DFT results

Within DD-PBE0 on HSE06 geometries, a Fe atom occupying a Ge lattice site in tetragonal GeO₂ (charge -1, spin 5/2, about D2h symmetry) is found to have a net unpaired spin on all iron atoms combined of 4.31 electrons, a net unpaired spin on all germanium atoms combined of 0.03 electrons and a net unpaired spin on all oxygen atoms combined of 0.66 electrons.

Within r2SCAN+rVV10, the band of the C-H stretch of CH bonded to two C and Co (5 modes per cell) at the reacting site after the step CoCp(CO)2 → Co(C5H5)(CO)* + CO* on bare Rh(111) (1.0 nm² cell) (remark: such values missed their lab check in r2SCAN+rVV10; the product may have lower forms) is found to have a minimum harmonic wavenumber among the band's modes of 3191 cm⁻¹ and an ω_harm (highest mode of the band) of 3238 cm⁻¹.

A B atom occupying a Si lattice site next to an Y atom occupying a Hf lattice site in zircon-type HfSiO₄ (charge -1, spin 1/2, about Cs symmetry, nucleus: Y with 8 O at 2.22 to 2.44 Å, part of the defect, 2.44 Å from the atom with the most spin) was studied in DD-PBE0 on HSE06 geometries (remark: the isotropic part lacks core polarization), where its A_iso(⁸⁹Y) equals -11.0 MHz and its ⁸⁹Y uniaxial hyperfine constant (A∥ − a_iso)/2 equals -2.80 MHz.

the gas-phase protolysis TiCpCl3 + CH3OH → Ti(CH3O)Cl3 + CpH was studied in transition-state theory with Eckart tunneling on PBE0-D3(BJ)//ωB97X-D3(BJ) (remark: the same calculation in ωB97M-V missed its lab check on rates; part of the path wasn't followed, so the barrier may be higher), where its log₁₀[k∞(100 °C)/(cm³ molec⁻¹ s⁻¹)] equals -28.0, its log₁₀[k∞(200 °C)/(cm³ molec⁻¹ s⁻¹)] equals -25.4, its log₁₀[k∞(300 °C)/(cm³ molec⁻¹ s⁻¹)] equals -23.6 and its log₁₀[k∞(400 °C)/(cm³ molec⁻¹ s⁻¹)] equals -22.3.

The band of the symmetric Ru-O stretch of O bonded to Hf and two Ru (one mode per cell) at the reacting site after the step HfCl4 → HfCl3* + Cl* on Ru(0001) with 0.25 ML of O in hcp hollows, (2×2) (1.0 nm² per periodic cell) was studied in DFT (PBEsol) (remark: not checked against measurements; the product may have lower forms), where its absolute IR intensity A per cell (E-field perpendicular to the surface) equals 11 km/mol.

Within hybrid DFT (HSE06), O interstitial near the interface between Al₂O₃ and As-terminated In₀.₅Ga₀.₅As(001) (0.2 Å into the In0.5Ga0.5As from interface 1, the upper As-terminated (001) face of In0.5Ga0.5As against Al2O3, bonded to 1 Al + 1 As at charge +2, bonded to 1 Al + 1 As at charge 0) (remark: one site in one model; one charge is only metastable; includes a wider rearrangement of the stack; this method missed its lab check) is found to have an Et − Ev (+2/+1), In₀.₅Ga₀.₅As of -0.08 eV, an EC − Et (+2/+1, In₀.₅Ga₀.₅As) of 0.60 eV, a (+2/+1) charge transition level above the a-Al₂O₃ VBM of 3.99 eV, a trap depth below the conduction band of amorphous Al₂O₃, +2/+1 transition of 1.45 eV, an Et − Ev (+2/0), In₀.₅Ga₀.₅As of -0.15 eV and an EC − Et (+2/0, In₀.₅Ga₀.₅As) of 0.66 eV.

Within LAK on r2SCAN geometries, an H atom (neighbours Zn at 1.61 Å (which has 3 O), Zn at 1.66 Å (2 O); nearest O at 2.56 and 2.63 Å) at an O vacancy holding one H (charge 0; as H on metal; the missing O was bonded to 1 In and 3 Zn; nearest metals Zn at 1.6 Å, In at 2.1 Å, Zn at 2.1 Å, Zn at 2.1 Å and Zn at 3.1 Å) in amorphous In-Zn oxide (In:Zn = 1:3) (remark: a learned potential made the glass; it may ionize in a larger cell; this form is never the stable one in HSE06) is found to have an integrated s spin density within the atom's PAW sphere of 0.039 electrons.

Within PBEsol on HSE06 geometries, a substitutional N dopant next to a substitutional S dopant in diamond cubic Si in Fd3̄m (charge 0, spin 1/2, about C3v symmetry, nucleus: Si with 1 N at 1.83 Å and 3 Si at 2.36 to 2.42 Å, 4.58 Å from the atom with the most spin, mean of 3 alike) (remark: the cell is far too small for this state; sensitive to the k-mesh) is found to have a Voronoi atomic spin population ρ of 0.019 electrons.

A Ni atom occupying a Ti lattice site in rutile TiO₂ in P4₂/mnm (net magnetization 1 μB (q = +1), 0 μB (q = 0)) was studied in hybrid DFT (HSE06) (remark: one charge is never the lowest (negative U); the spin is unsure; the same atoms are lower as another defect; depends on the cell's size; the host itself traps this carrier about as well), where its E(+1/0) - E_VBM equals 0.39 eV and its E_CBM - E(+1/0) equals 3.03 eV.

A free-standing 1.1 nm thick (100) film of CuAl2 in I4/mcm (11 atomic layers, both faces Al-terminated and cut 1.09 Å above the next Al layer, with 3.5 F atoms/nm² adsorbed in an ordered layer on the top face, 300 K, current along [010]) was studied in PBEsol on rescaled r2SCAN geometries (remark: not checked against measurements; partly reconstructed from the ideal cut), where its ballistic Landauer conductance per width equals 10.4 G₀/nm, its ballistic Landauer conductance per cross-sectional area G/A equals 0.729 ×10¹⁵ S/m², its ballistic G/A as a fraction of the bulk value equals 0.763, its ratio of electrical conductivity to that of the bulk for a common constant relaxation time equals 0.597 and its ballistic conductance normalized to the clean-film value in the same crystallographic direction equals 0.815.

Within transition-state theory on PBEsol with r2SCAN+rVV10's prefactor, a single Al adatom on single-layer WS₂ with its in-plane lattice constant expanded by 3% in both directions (remark: the same calculation in r2SCAN+rVV10 missed its lab check on barriers) is found to have a jump rate per path along the easiest diffusion direction at 25 °C of 3.7e+07 s⁻¹, a jump rate per path along the easiest diffusion direction at 100 °C of 3.8e+08 s⁻¹, a jump rate per path along the easiest diffusion direction at 250 °C of 5.6e+09 s⁻¹ and a jump rate per path along the easiest diffusion direction at 400 °C of 2.5e+10 s⁻¹.

Within DFT (PBEsol), the band of the Al-Cl stretch of Cl bonded to Al (one mode per cell) at the reacting site after the step MoCl5 → MoCl4* + Cl* on bare aluminum (111) substrate (1.1 nm² per periodic cell) (remark: the product may have lower forms) is found to have an average bond length for the stretching mode of 2.177 angstrom.

Zn on Sn's site next to Zn on Sn's site in rutile SnO2 in P42/mnm (charge -3, spin 1/2, about Cs symmetry, nucleus: Zn with 6 O at 2.05 to 2.21 Å, part of the defect, 2.21 Å from the atom with the most spin) was studied in r2SCAN on HSE06 geometries, where its quadrupole coupling constant of ⁶⁷Zn equals 8.22 MHz and its Voronoi atomic spin population ρ equals 0.000 electrons.

An ordered monolayer of the carboxylic acid C9H18O2 (R-COOH → RCOO* + H*, R = octyl, H* on a surface anion) on clean (11̄02) facet of α-phase Al₂O₃ (areal density 2.74 nm⁻², 2-molecule supercell) was studied in rev-vdW-DF2 (remark: this kind of calculation missed its lab check; such tilts were far too large), where its avg. tail tilt vs. surface normal equals 63 °.

Within LAK with a full core hole on r2SCAN geometries, an O atom (neighbours Ga at 1.84 Å (which has 4 O), Ga at 1.91 Å (4 O), Ga at 1.94 Å (3 O); 2.43 Å from the defect) at an O vacancy (charge 0; the missing O was bonded to 2 In and 1 Ga; nearest metals Ga at 1.4 Å, In at 2.1 Å, In at 2.5 Å, Ga at 2.9 Å and Ga at 3.3 Å) in amorphous In-Ga oxide (In:Ga = 1:2) (remark: such values missed their lab check; a learned potential made the glass) is found to have an oxygen K-edge absorption threshold shift ΔE relative to the same atom in the absence of the defect of 0.33 eV and a shift in the center of gravity of the O K-edge absorption relative to the same atom without the defect of -0.21 eV.

An ordered monolayer of the thiol C11H25NS (R-SH → RS* + H*, R = 11-aminoundecyl, H* on a surface anion) on clean wurtzite ZnO(101̄0) was studied in r2SCAN+rVV10 on rev-vdW-DF2 geometries (remark: not checked against measurements; a small difference, which magnifies errors), where its reaction energy ΔEr per molecule inserted into the monolayer (from 2.98 to 3.98 molecules/nm², negative if downhill) equals -2.5 eV and its reaction energy ΔEr per molecule inserted into the monolayer (from 3.98 to 4.47 molecules/nm², negative if downhill) equals -2.7 eV.